Calculated properties

## HfO2(001) (monoclinic, aminated, 3.8 bridging NH2 + 3.8 bridging OH per nm²), surface Hf atom (bonded to 5 O and N, and to O of the adsorbate; 1.2 Å below the adsorbate-free surface's top heavy atom) beside intact adsorbed CO2, coverage 0.95 × 10¹⁴ cm⁻²
r2SCAN ΔSCF on r2SCAN+rVV10 geometries results
remark: its lab check passed, but had no case like this; the surface is metastable, as it has a lower form; at best metastable, as a reacted form is lower; less sure for a transition metal in a compound
hafnium 4f7/2 core-electron binding energy shift (ΔCEBE) from the same level in the substrate: 0.05 eV
ΔBE_initial(Hf 4f7/2) vs. substrate peak: -0.10 eV
screening component of the substrate-referenced hafnium 4f7/2 binding-energy shift: 0.15 eV

## clean AlN(10-10) surface, Hf atom (in C9H24HfN3; bonded to 3 N, and to 2 N of the surface) of reacted Hf(NEtMe)4 (split into C9H24HfN3 (on Al and N) and C3H8N (on Al)), coverage 0.59 × 10¹⁴ cm⁻²
PBEsol ΔSCF on r2SCAN+rVV10 geometries results
remark: not checked against measurements; other products may be lower; less sure for a transition metal in a compound
Hf 4f7/2 core-level shift with respect to Hf bound to 4 N in gas-phase TEMAH: 1.10 eV

## bare, distorted (100) surface of cubic TaN, Hf atom (bonded to 4 N, and to N of the surface) of intact adsorbed Hf(NMe2)4, coverage 0.65 × 10¹⁴ cm⁻²
PBEsol ΔSCF on r2SCAN+rVV10 geometries results
remark: not checked against measurements; the thin slab distorts; the surface is metastable, as it has a lower form; the slab is probably too thin, so it may be 0.4 eV off; less sure for a transition metal in a compound
ΔBE(Hf 4f7/2) + Φ(adsorbate-free surface), relative to Hf coordinated to 4 N in gaseous Hf(NMe2)4: -0.80 eV

## (101)-oriented α-cristobalite SiO2 with a single-silanol surface concentration of 4.9 × 10¹⁴ cm⁻², Hf atom (in C8H20HfN2; bonded to 2 N, and to 2 O of the surface) of the adsorbed product of the step O-Hf(NEt2)3* + H → O-Hf(NEt2)2* + HNEt2 (earlier: Hf(NEt2)4 binds at O-H and loses NEt2 as HNEt2), coverage 0.61 × 10¹⁴ cm⁻²
PBEsol ΔSCF on r2SCAN+rVV10 geometries results
remark: not checked against measurements; the product may have lower forms; about the mean of a spin-split line; less sure for a transition metal in a compound
core-level Hf 4f7/2 binding-energy shift (relative to Hf bonded to 4 N in gaseous Hf(NEt2)4): 0.55 eV

## bare (101) surface of anatase TiO2, Hf atom (in C4H12HfN2; bonded to 2 N, and to 4 O of the surface) of the adsorbed product of the step Hf(NMe2)3* → Hf(NMe2)2* + NMe2* (earlier: Hf(NMe2)4 dissociates at its bond to NMe2), coverage 0.86 × 10¹⁴ cm⁻²
r2SCAN ΔSCF on r2SCAN+rVV10 geometries results
remark: not checked against measurements; the product may have lower forms; less sure for a transition metal in a compound
shift of the Hf 4f7/2 core-electron binding energy (CEBE) from that of Hf bonded to 4 N in an isolated Hf(NMe2)4 molecule: 1.41 eV
initial-state Hf 4f7/2 binding-energy shift with respect to Hf bonded to 4 N in the gas-phase Hf(NMe2)4 molecule: 2.40 eV
final-state (screening) contribution to the Hf 4f7/2 core-level shift relative to Hf bonded to 4 N in gaseous Hf(NMe2)4: -0.99 eV

## bare Ge(100) slab with p(2×2) dimer buckling, Hf atom (in C6H18HfN3; bonded to 2 N and 2 H, and to 2 Ge of the surface) of the adsorbed product of the step Hf(NMe2)3* → Hf(NMe2)2* + NMe2* (earlier: Hf(NMe2)4 dissociates at its bond to NMe2), coverage 0.78 × 10¹⁴ cm⁻²
r2SCAN ΔSCF on r2SCAN+rVV10 geometries results
remark: not checked against measurements; the product may have lower forms; less sure, as electrons probably drifted into a level that the hole pulls down; less sure for a transition metal in a compound
shift of the Hf 4f7/2 core-electron binding energy (CEBE) from that of Hf bonded to 4 N in an isolated Hf(NMe2)4 molecule: 0.67 eV
final-state (screening) contribution to the Hf 4f7/2 core-level shift relative to Hf bonded to 4 N in gaseous Hf(NMe2)4: -2.39 eV

## monoclinic ZrO2(-111) hydroxylated to 4.5 bridged OH groups/nm², Hf atom (bonded to 4 Br, and to 2 O of the surface) of intact adsorbed HfBr4, coverage 0.75 × 10¹⁴ cm⁻²
PBEsol ΔSCF on r2SCAN+rVV10 geometries results
remark: not checked against measurements; a bond of the surface opens; less sure for a transition metal in a compound
hafnium 4f7/2 core-electron binding energy shift (ΔCEBE) from Hf bonded to 4 Br in gaseous HfBr4: -2.31 eV